Simulation summary

With Meep, on r2SCAN with the gap of HSE06, we obtain for LiGe2N3 in Cmc21 an efficiency of a flat lens's zone at 532 nm of 36.6 %.

With Meep, on r2SCAN+rVV10 with the gap of HSE06, we obtain for double perovskite LiSr$_2$ReO$_6$ in I4/m an efficiency of a flat lens's zone at 532 nm of 50.5 %.

With Meep, on r2SCAN with the gap of HSE06, we obtain for O7 Ta2 Th1 in C2/m an efficiency of a flat lens's zone at 532 nm of 37.9 %.

Calculations on layered perovskite K$_2$La$_2$Ti$_3$O$_{10}$ with Meep, on r2SCAN with the gap of HSE06 yield an efficiency of a flat lens's zone at 532 nm of 35.7 %.